rutile-type SiO2 was studied in BKS (force field), where its ΔE relative to C2221 equals -118.6 meV/atom.